DFT results

1. Sr$_{2}$GeO$_{4}$ (space group Pna2$_{1}$): r2SCAN strontium phonon band centre 136 1/cm, germanium phonon band centre 301 1/cm, oxygen phonon band centre 405 1/cm
2. BaFe2As2 (space group I4/mmm): r2SCAN barium phonon band centre 78 1/cm, iron phonon band centre 184 1/cm, arsenic phonon band centre 160 1/cm
3. Zn2(BO3)(OH) (space group P21): r2SCAN zinc phonon band centre 187 1/cm, hydrogen phonon band centre 1702 1/cm, boron phonon band centre 903 1/cm, oxygen phonon band centre 488 1/cm
4. CaAlGeF (space group P4/nmm): r2SCAN calcium phonon band centre 172 1/cm, aluminum phonon band centre 272 1/cm, germanium phonon band centre 154 1/cm, fluorine phonon band centre 252 1/cm
5. Li$_{3}$BS$_{3}$ (space group Pnma): r2SCAN lithium phonon band centre 300 1/cm, boron phonon band centre 627 1/cm, sulfur phonon band centre 233 1/cm
6. La$_{2}$ZnTiO$_{6}$ (space group P2$_{1}$/c): r2SCAN lanthanum phonon band centre 126 1/cm, zinc phonon band centre 177 1/cm, titanium phonon band centre 316 1/cm, oxygen phonon band centre 382 1/cm
7. LiCaBi (space group Pnma): r2SCAN+rVV10 lithium phonon band centre 304 1/cm, calcium phonon band centre 148 1/cm, bismuth phonon band centre 72 1/cm
8. BaAg$_{2}$F$_{8}$ (space group I-4): r2SCAN silver phonon band centre 195 1/cm, barium phonon band centre 92 1/cm, fluorine phonon band centre 282 1/cm